First-principles data

r2SCAN+rVV10 predicts that Ag(C6H4N2)2(NO3) [C2] has a conduction-band density-of-states effective mass of 3.5 m₀, an electron effective density of states (Nc) at 300 K of 1.7e+20 cm⁻³, an energy difference between the first and second conduction bands of 0.06 eV, a hole effective mass of 5.1 m₀, a hole DOS effective mass of 4.7 m₀ and a valence band effective density of states N_v at 300 K of 2.5e+20 cm⁻³. r2SCAN+rVV10 predicts that La5U2S12 [C2/m] has a density of states at the Fermi level with spin-orbit coupling of 0.11 per eV per atom. r²SCAN predicts that BaAuGe [P213] has a density of states at the Fermi level of 0.29 per eV per atom. r2SCAN+U predicts that CsZnMoF6 [Imma] has a magnitude of e²qQ/h at the Zn site of 11.8 MHz, a maximum zinc nuclear quadrupole resonance (NQR) frequency of 3.54 MHz, an EFG V_zz (Mo) of 5.79 ×10²¹ V/m², an EFG asymmetry parameter η at the Mo site of 0.63, a magnitude of e²qQ/h at the Mo site of 3.08 MHz and a maximum molybdenum nuclear quadrupole resonance (NQR) frequency of 0.866 MHz. r²SCAN gives La2AgAl7 [P4mm] a spectral extent of optical hyperbolicity of 0.00 eV and an average interband ε₂ between 800 and 2500 nm of 51. r²SCAN gives Mg2Rh [P-62m] a spectral extent of optical hyperbolicity of 0.00 eV and an average interband ε₂ between 800 and 2500 nm of 22. r²SCAN gives RuPd2Pt8 [C2/m] a volume per atom of 15.2 Å³ per atom. r²SCAN gives Y4Rh2InGe4 [C2/m] a plasma frequency ω_p of 2.39 eV, a root-mean-square Fermi velocity of 2.94 ×10⁵ m/s, a product of resistivity and mean free path of 27.6 ×10⁻¹⁶ Ω m², an ω_p,min of 1.98 eV, a maximum Drude plasma frequency of 2.70 eV and a product of resistivity and electron mean free path along the most favourable axis of 22.6 ×10⁻¹⁶ Ω m². r2SCAN+rVV10 gives Cs3PCl6 [P21/c] a hull distance of 88 meV atom⁻¹, a cohesive energy of 3.05 eV atom⁻¹ and a density ρ of 3.13 g/cm3. r²SCAN predicts that Sc2HfNi3 [Cmmm] has a plasma frequency ω_p of 5.23 eV, a root-mean-square Fermi velocity of 4.78 ×10⁵ m/s, a product of resistivity and mean free path of 9.04 ×10⁻¹⁶ Ω m², an ω_p,min of 4.66 eV, a maximum Drude plasma frequency of 5.55 eV and a product of resistivity and electron mean free path along the most favourable axis of 8.26 ×10⁻¹⁶ Ω m². r2SCAN + SOC predicts that NaZn3(H2AsO4)(AsO4)2 [C2/c] has a spin splitting of the valence band of 0.00 meV, a valence-band spin-splitting constant of 0.00 eV Å, a conduction-band spin splitting Δ_c of 0.00 meV and a conduction-band spin-splitting coefficient α of 0.00 eV Å. r2SCAN+rVV10 predicts that In2S (indium(I) sulfide) [P31m] has an abs. cross section per particle volume (small sphere in water, 400–700 nm) of 14 μm²/μm³ and an abs. cross section per particle volume (small sphere in water, 700–1350 nm) of 4.4 μm²/μm³. r²SCAN predicts that TiNb2In [P4/mmm] has a colour parameter L* of 80, an a* value of -1, a CIE b* of 1 and a C*_ab of 1. HSE06 gives CoHC5O4 [C2/m] a calculated VBM–CBM gap of 2.92 eV. r²SCAN predicts that ZrRuAl [Cmcm] has a modulus of rigidity of 68.4 GPa, an elastic modulus (E) of 180 GPa, a Poisson's coefficient ν of 0.32, a density ρ of 7.08 g/cm3, a bulk modulus B of 162 GPa and a universal elastic anisotropy (A_U) of 0.72. r2SCAN+rVV10 gives Cs2Sc2PaS6 [C2/m] an enthalpy of formation of -2.01 eV atom⁻¹. r²SCAN predicts that BaNiN [P4/mmm] has a modulus of rigidity of 41.0 GPa, an elastic modulus (E) of 106 GPa, a Poisson's coefficient ν of 0.29, a density ρ of 5.97 g/cm3, a bulk modulus B of 77.3 GPa and a universal elastic anisotropy (A_U) of 4.7. r2SCAN+rVV10 gives La4PtAsS2 [P2/m] a colour parameter L* of 55, an a* value of -5, a CIE b* of -4 and a C*_ab of 6. r²SCAN predicts that ordered Ta0.5Nb2.5C2 [C2/m] has a worst-axis ρ_0λ of 36.7 ×10⁻¹⁶ Ω m². HSE06 gives Na3CeY2Se6 [C2/m] a calculated VBM–CBM gap of 2.74 eV. r2SCAN+U gives CaFeGaO4 [Cmcm] an EFG V_zz (Ga) of 5.78 ×10²¹ V/m², an EFG asymmetry parameter η at the Ga site of 0.71, a magnitude of e²qQ/h at the Ga site of 23.9 MHz and a maximum gallium nuclear quadrupole resonance (NQR) frequency of 12.9 MHz. HSE06 predicts that ZnFeO(PO4) [Cc] has a calculated E_g^dir of 3.62 eV. r2SCAN+rVV10 gives C7H8MnO7 [P3221] an electron band mass of 32.00 m₀. r²SCAN predicts that BaGaON [Pca21] has an EFG V_zz (Ba) of -12.1 ×10²¹ V/m², an EFG asymmetry parameter η at the Ba site of 0.68, a magnitude of e²qQ/h at the Ba site of 68.8 MHz, a maximum barium nuclear quadrupole resonance (NQR) frequency of 37.0 MHz, an EFG V_zz (Ga) of 5.17 ×10²¹ V/m² and an EFG asymmetry parameter η at the Ga site of 0.94. r²SCAN predicts that Sr5GaSi2 [I4/mcm] has a density of states at the Fermi level of 0.43 per eV per atom. HSE06 predicts that Li5PtO4 [P-1] has a calculated VBM–CBM gap of 1.51 eV. r2SCAN+U+rVV10 predicts that Rb2AgCuBr4Cl2 [I4/mmm] has a worst-axis ρ_0λ of 151 ×10⁻¹⁶ Ω m². r²SCAN predicts that Ag3Mg4Mo6O24 [P-1] has a bulk elastic modulus of 66 GPa. r2SCAN+U+rVV10 shifted to the HSE06 gap predicts that CaFe2Br8 [C2/m] has an index of refraction along b at a wavelength of 589 nm of 1.95, a principal refractive index at 589 nm (axis inclined 11° to c) of 2.03 and an index of refraction at 16° to the a-axis for a wavelength of 589 nm of 2.14. r²SCAN gives Mg2InSi [P21/m] a spectral reflectance R(λ) at 450 nm of 68 %, a spectral reflectance R(λ) at 550 nm of 64 %, a spectral reflectance R(λ) at 633 nm of 59 % and a spectral reflectance R(λ) at 650 nm of 58 %. r2SCAN+rVV10 gives Ba2P7Br [P21/m] a m*_h,b of 0.24 m₀, a hole mass 4° off the a-axis of 3.3 m₀ and a hole effective mass at 4 degrees from the direction perpendicular to the ab plane of 28 m₀. r2SCAN+U predicts that YFeF6 [Fm-3m] has a critical temperature for antiferromagnetic order of 6.1 K, a mean-field transition temperature T_MF of 8.3 K, an asymptotic Curie temperature of -10 K and a total magnon bandwidth W_mag of 0.95 meV.